- Cu(111) (bare) versus β-phase Si3N4(0001) terminated by OH at 6.0 per nm² and NH at 6.0 per nm², initial uptake of tetraisopropoxohafnium with no inhibitor, precursor at 10 Pa: transition-state theory on r2SCAN+rVV10 (no better than guessing on published processes) (remark: this method missed its lab check on sticking probabilities; first steps on ideal surfaces, not a film's selectivity; the slab has a lower form; this approach missed its lab check on selectivity; uptake on Cu(111) may be too high) log10 of the uptake rate on Cu(111) over that on hydroxylated Si3N4 at 150 °C 0.0, log10 of the uptake rate on Cu(111) over that on hydroxylated Si3N4 at 250 °C 0.0, log10 of the uptake rate on Cu(111) over that on hydroxylated Si3N4 at 350 °C -0.1